First-principles data

compound, symmetry, case, method, calculated widest band gap in the vicinity of the Fermi level [eV], calculated highest occupied to lowest unoccupied eigenvalue gap [eV]
cubic Ra₂ZnTeO₆, Fm3̄m, "neutral lithium in an interstitial position, periodic cell with 30 atoms", HSE06 hybrid DFT, 1.808, 0.000
orthorhombic ordered Ga₀.₆₂₅Al₀.₃₇₅Sb, Amm2, "lead substituting for aluminum (site 2 of 2), 1/6 substitution", HSE06 hybrid DFT, 0.380, 0.000
trigonal Pb₆SSe₂Te₃, P3m1, -, r²SCANh, 1.057, 1.057
Ga5AlAs2Sb4, Pmm2, "neutral Ga vacancy (site 3 of 5), 24-atom cell", HSE06 hybrid DFT, 0.514, 0.000